compound	symmetry	case	theory	result
In2Au3Sb5	#160	lattice fixed to that of In2Ga3Sb5	PBEsol	N(E) within ~0.2 eV of E_F 0.600 states/eV per atom
V2Ru3Ir3	#187	-	LDA	N(E) within ~0.2 eV of E_F 1.182 states/eV per atom
CaMgAgAuZn	#20	-	PBEsol	N(E) within ~0.2 eV of E_F 0.487 states/eV per atom
IrIn2	#123	-	LAK	N(E) within ~0.2 eV of E_F 0.258 states/eV per atom; Fermi velocity averaged over the Fermi surface 8.577 10⁵ m/s
Mg2Pd3Sb	#164	-	r²SCAN-L	N(E) within ~0.2 eV of E_F 0.375 states/eV per atom
Cu2ZnPbO4	#12	-	LDA	N(E) within ~0.2 eV of E_F 0.397 states/eV per atom
PdPtAgAl	#139	lattice fixed to that of PdPtAgGa	r2SCAN	N(E) within ~0.2 eV of E_F 0.268 states/eV per atom
FeNi4	Immm	+3% biaxial strain in the (100) plane, other dimensions held	PBEsol	N(E) within ~0.2 eV of E_F 1.224 states/eV per atom; spin polarization around the Fermi energy -72.66 %; maximum site-projected spin moment 2.768 μ_B; strain energy per atom 29.06 meV atom⁻¹; average in-plane stress (tensile positive) 13.60 GPa